{"formula": "polar orthorhombic (Pca21) ZrO2 with Ce on 6.25% of the cation sites", "case": "(001) film at 0% biaxial strain, one quasi-random Zr30Ce2O64 cell, uniform polarization reversal with the polar and spacer layers swapping roles", "xc": "DFT-LDA", "remark": "not checked against measurements", "energy barrier for polarization reversal [meV per formula unit]": 29.1, "energy of the switched state relative to the initial state, with the dopant sites unchanged [meV per formula unit]": 0.0, "spontaneous polarization Ps (half the switched charge along c) [μC/cm²]": 53.0}
{"formula": "Ge-alloyed polar Pca2₁ ZrO2 with Ge on 6.25% of cation sites", "case": "σ = 0, Zr30Ge2O64 SQS (one configuration), homogeneous P reversal through P4_2/nmc", "xc": "HSE06 on r2SCAN+rVV10 geometries", "remark": "not checked against measurements; the path passes a structure below both polar states", "energy barrier for polarization reversal [meV per formula unit]": 16.9}
{"formula": "polar o-HfO2 with 3.12% of the cations replaced by Co and 1.56% of the O sites left vacant as compensation", "case": "σ = 0, Hf31CoO63 SQS (one configuration), lowest path found for P reversal of 32 f.u., no constraint on the path", "xc": "HSE06 on r2SCAN+rVV10 geometries", "remark": "not checked against measurements", "energy barrier for polarization reversal [meV per formula unit]": 67.3}
{"formula": "polar orthorhombic (Pca21) ZrO2", "case": "(111)-oriented layer strained biaxially by -3%, whole-crystal polarization flip where former spacer layers turn polar and former polar layers turn into spacers", "xc": "HSE06 on r2SCAN+rVV10 geometries", "remark": "not checked against measurements; the path passes a structure below both polar states", "energy barrier for polarization reversal [meV per formula unit]": 14.7}
{"formula": "orthorhombic Pca2_1 HfO2 with La and Sc on 6.25% and 6.25% of the cation sites and compensating V_O on 3.12% of the O sites", "case": "σ = 0, Hf28La2Sc2O62 SQS (one configuration), lowest path found for P reversal of 32 f.u., no constraint on the path", "xc": "GGA-PBEsol", "remark": "not checked against measurements", "energy barrier for polarization reversal [meV per formula unit]": 39.0}
{"formula": "polar orthorhombic (Pca21) HfO2 with Sc on 18.8% of the cation sites and compensating vacancies on 4.69% of the O sites", "case": "stress-free, one quasi-random Hf26Sc6O61 cell, uniform polarization reversal with the polar and spacer layers swapping roles", "xc": "r2SCAN+rVV10", "remark": "not checked against measurements; the polar phase is strongly distorted; a more distorted form of the stress-free polar phase is lower", "energy barrier for polarization reversal [meV per formula unit]": 47.9, "energy of the switched state relative to the initial state, with the dopant sites unchanged [meV per formula unit]": 46.2, "spontaneous polarization Ps (half the switched charge along c) [μC/cm²]": 37.7}
{"formula": "polar o-Hf0.5Zr0.5O2 with 6.25% of the cations replaced by Dy and 1.56% of the O sites left vacant as compensation", "case": "zero stress, single Hf15Zr15Dy2O63 SQS cell, homogeneous polarization switching with polar and spacer layers interchanged", "xc": "HSE06 on r2SCAN+rVV10 geometries", "remark": "not checked against measurements", "energy barrier for polarization reversal [meV per formula unit]": 46.3}
{"formula": "polar orthorhombic (Pca21) ZrO2 with Ni on 3.12% of the cation sites and compensating vacancies on 1.56% of the O sites", "case": "stress-free, one quasi-random Zr31NiO63 cell, uniform polarization reversal with oxygen crossing the cation planes, through Pbcm", "xc": "r2SCAN+rVV10", "remark": "not checked against measurements", "energy barrier for polarization reversal [meV per formula unit]": 129.8, "energy of the switched state relative to the initial state, with the dopant sites unchanged [meV per formula unit]": 0.0, "spontaneous polarization Ps (half the switched charge along c) [μC/cm²]": 66.3}
{"formula": "Cr-doped wurtzite AlN with Cr on 4.17% of cation sites", "case": "σ = 0, Al46Cr2N48 SQS (one configuration), lowest path found for P reversal of 48 f.u., no constraint on the path", "xc": "r2SCAN+rVV10", "remark": "not checked against measurements", "energy barrier for polarization reversal [meV per formula unit]": 95.2}
{"formula": "Lu,Nb-codoped polar orthorhombic ZrO2 (Pca2₁) with 12.5% Lu and 12.5% Nb on the cation sites", "case": "zero stress, single Zr24Lu4Nb4O64 SQS cell, homogeneous polarization switching with polar and spacer layers interchanged", "xc": "r2SCAN meta-GGA", "remark": "not checked against measurements; another path to the same state is lower", "energy barrier for polarization reversal [meV per formula unit]": 55.3}
{"formula": "B-doped wurtzite GaN with B on 8.33% of cation sites", "case": "(0001) film, -1% biaxial strain, Ga44B4N48 SQS cell, homogeneous polarization switching via the h-BN-like structure", "xc": "r2SCAN+rVV10", "remark": "not checked against measurements", "energy barrier for polarization reversal [meV per formula unit]": 522.4, "energy of the switched state relative to the initial state, with the dopant sites unchanged [meV per formula unit]": -0.1}
{"formula": "Sc-doped wurtzite GaN with Sc on 25% of cation sites", "case": "(0001) film, equibiaxial strain -1%, one SQS realization (Ga36Sc12N48), lowest unconstrained path found for polarization switching in 48 f.u.", "xc": "r2SCAN+rVV10", "remark": "not checked against measurements", "energy barrier for polarization reversal [meV per formula unit]": 101.8}